DFT results

monoclinic indium gallium zinc oxide (InGaZnO4) [P2/m], gallium–oxygen divacancy (v_Ga–v_O), with its cations ordered, in its lowest form at each charge / HSE06 (remark: the supercell may bias an open shell's anisotropy; not checked against measurements) / change in formation energy at a hydrostatic volume change of -1.5% (charge 0): 56 meV / change in formation energy at a hydrostatic volume change of +1.5% (charge 0): -87 meV / change in formation energy at -2% biaxial strain in the (001) plane (charge 0): 167 meV / change in formation energy at +2% biaxial strain in the (001) plane (charge 0): -235 meV / change in formation energy at -1% strain under uniaxial stress along [100] (charge 0): 16 meV / change in formation energy at +1% strain under uniaxial stress along [100] (charge 0): -22 meV
a-SiO2 (4.1 OH/nm²), reaction O-H* + WCl5 → O-WCl4* + HCl at a full inhibitor layer of bis(dimethylamino)dimethylsilane (bound by SiMe2(NMe2)2 + H* → SiC4H12N* + C2H7N; 2.1 per nm²), less one molecule per cell,, 1.45 nm² cell, gas at 10 Pa / transition-state theory on HSE06-D3(BJ)//r²SCAN+rVV10 (remark: not checked against measurements; one patch of a glass that a learned potential made; the reference layer relaxed to a lower form; the slab has a lower form; with estimated vibrations) / Arrhenius activation energy of the reaction from the adsorbed state (400 °C): 0.99 eV / log10 of the rate constant of the reaction from the adsorbed state in s⁻¹ (400 °C): 5.8 / log10 of the reverse rate constant in s⁻¹ (400 °C): 8.7 / log10 of the reaction probability per collision (400 °C): -4.7